crystal & symmetry & case & functional & result \\
\hline
Sr$_2$Hf$_3$S$_8$ & C2/m, No. 12 & under 4 GPa & r2SCAN & lowest optical phonon at the zone centre (negative if imaginary) 61.40 cm⁻¹; mean electronic relative permittivity 5.954; long-wavelength refractive index (mean over directions) 2.440 \\
NaScAg$_2$Cl$_6$ & R3, No. 146 & +0.75% biaxial strain parallel to (0001) & r2SCAN & lowest optical phonon at the zone centre (negative if imaginary) 33.93 cm⁻¹; mean electronic relative permittivity 3.412; long-wavelength refractive index (mean over directions) 1.847; birefringence (extraordinary less ordinary index) -0.047 \\
Rb$_2$CaMgF$_6$ & Fm-3m, No. 225 & - & PBEsol & lowest optical phonon at the zone centre (negative if imaginary) 71.18 cm⁻¹; mean electronic relative permittivity 2.232; long-wavelength refractive index (mean over directions) 1.494; birefringence (extraordinary less ordinary index) 0.000 \\
chalcopyrite CdSiAs$_2$ & I-42d, No. 122 & +1% biaxial strain parallel to (100) & PET-MAD-S 1.6 (machine-learned potential) & lowest optical phonon at the zone centre (negative if imaginary) 55.04 cm⁻¹ \\